1. Bi1 La4 Sn2 (I-42d): r2SCAN μ_0M 0.038 T, spin polarization ratio at the Fermi level 40 %
2. ordered LaGe0.25Si0.75 (Pmm2): r2SCAN μ_0M 0.001 T, spin polarization ratio at the Fermi level 0.0 %
3. Al1 Co28 (I-43m): r2SCAN μ_0M 1.84 T, spin polarization ratio at the Fermi level -56 %
4. Fe5 Rh1 (Cmmm): r2SCAN μ_0M 2.34 T, spin polarization ratio at the Fermi level -59 %
5. Bi4 Pd15 V1 (P4/mmm): r2SCAN μ_0M 0.086 T, spin polarization ratio at the Fermi level 10 %
6. Bi1 Ga1 Y4 (C2/c): r2SCAN μ_0M 0.18 T, spin polarization ratio at the Fermi level 34 %
7. Co1 F6 K1 Sc1 (P312): r2SCAN+U μ_0M 0.24 T
8. Cs2 F6 K1 Ni1 (I4/mmm): r2SCAN+U μ_0M 0.066 T
9. YRh2Bi (P4/mmm): r2SCAN μ_0M 0.074 T, spin polarization ratio at the Fermi level -2 %
10. Cr3 Fe1 Zr2 (C2/m): r2SCAN μ_0M 0.028 T, spin polarization ratio at the Fermi level -15 %
11. Ba2 Cu3 F12 Rh1 (R-3m): r2SCAN+U μ_0M 0.089 T, spin polarization ratio at the Fermi level -100 %
12. Co5 Cr2 Ir1 (Amm2): r2SCAN μ_0M 0.29 T, spin polarization ratio at the Fermi level -50 %
13. NaInNpCl6 (P-31c): r2SCAN+rVV10 μ_0M 0.13 T
14. Mn2Pt9Al (P4/mmm): r2SCAN μ_0M 0.59 T, spin polarization ratio at the Fermi level 16 %
15. Cl5 In1 K1 Pu1 (P-1): r2SCAN+U μ_0M 0.22 T
16. Na4NiCr3Se8 (R-3m): r2SCAN μ_0M 0.29 T, spin polarization ratio at the Fermi level -84 %
17. Pu1 Rb2 Te4 Zr1 (P2/m): r2SCAN+rVV10 μ_0M 0.25 T, spin polarization ratio at the Fermi level 99 %
18. Ga2 Ir1 Ni9 (P4/mmm): r2SCAN μ_0M 0.44 T, spin polarization ratio at the Fermi level -55 %
19. Sr8Au2Zn (C2/m): r2SCAN μ_0M 0.005 T, spin polarization ratio at the Fermi level 11 %
20. Ca1 Ni9 Sr2 (R-3m): r2SCAN μ_0M 0.21 T, spin polarization ratio at the Fermi level -54 %
21. Cd1 F12 Mg3 Rb2 (R-3m): r2SCAN μ_0M 0.083 T
22. Mg7 Y1 (Fm-3m): r2SCAN μ_0M 0.11 T, spin polarization ratio at the Fermi level -15 %
23. Pd14AuSb (Amm2): r2SCAN μ_0M 0.12 T, spin polarization ratio at the Fermi level -49 %
24. Cs1 I6 Ti1 Tl2 (P1): r2SCAN+U+rVV10 μ_0M 0.027 T
25. O5 P1 W1 (Pna2_1): r2SCAN+U μ_0M 0.12 T
26. Co1 Cu1 Ni2 (R3m): r2SCAN μ_0M 0.85 T, spin polarization ratio at the Fermi level -68 %
27. Fe6 Ni1 Pd5 (Immm): r2SCAN μ_0M 1.52 T, spin polarization ratio at the Fermi level -55 %
28. C4 O12 Rb1 Zn3 (R32): r2SCAN μ_0M 0.053 T, spin polarization ratio at the Fermi level -99 %
29. B3 Ni1 Ti1 (Cmcm): r2SCAN μ_0M 0.091 T, spin polarization ratio at the Fermi level 20 %
30. C32H20Cu2Mo4N4O17 (P-1): r2SCAN+rVV10 μ_0M 0.028 T
31. Cl8 K2 Pb1 U1 (P2/m): r2SCAN+U μ_0M 0.056 T
32. C6H18Cl4P2Re (P21/c): r2SCAN+rVV10 μ_0M 0.099 T